Calculated properties

Calculations on Zn₄In₂Ga₅ [C2/m] with r2SCAN yield an interband ε2 (3 eV) of 10 and an interband ε2 (5 eV) of 2.6.